## wurtzite GaN, antimony dopant on a nitrogen site (Sb$_{\mathrm{N}}$), charge +1, spin 1/2, about C1 symmetry, nucleus: Ga with 3 N at 1.89 to 1.91 Å and 1 Sb at 2.48 Å, 2.48 Å from the atom with the most spin
DD-PBE0 on HSE06 geometries results
e²qQ/h for ⁶⁹Ga: 52.7 MHz
site spin magnetisation (Voronoi-cell integration): 0.109 electrons